## Ti(CH3C(CH3)O) adsorbed on Si-terminated C49-TiSi2(021) (axes a < c < b)
rev-vdW-DF2 results
shortest Ti–Si bond length between adsorbate and surface: 2.56 Å
nearest-neighbour distance from adsorbate Ti to surface Ti: 2.84 Å
shortest C–Si bond length between adsorbate and surface: 1.99 Å
r(C–C) within the adsorbate: 1.52 Å
Ti–O bond distance in the adsorbate: 1.83 Å
C–O bond distance in the adsorbate: 1.45 Å